Computed values

S substituting for Se (site 1 of 4) in NbW2MoSe8 in Pmm2, no. 25 (sublattice concentration 1/16) was studied in rev-vdW-DF2 (remark: doubtful: it includes the strain energy of another functional's geometry), where its ΔE_sub equals -0.71 eV.